When Rb2MgCl4 (I4/mmm, #139) is calculated with DD-r2SCANH with spin-orbit coupling, the calculated VBM–CBM gap is 8.55 eV.

When KSiHSe (C2/m, #12) is calculated with r²SCAN, the calculated VBM–CBM gap is 1.12 eV.

When the C-polar 3C-SiC(111) surface with CN, NC and P coverages of 1/3 ML each at a strain of −2.3% is calculated with GGA-PBEsol, the grafting energy E_graft is 0.569 eV per site.

We ran r²SCAN on Zr3Nb2Si3 (P63/mcm, #193) and found that its magnetization M is 0.00 Bohr magnetons per atom.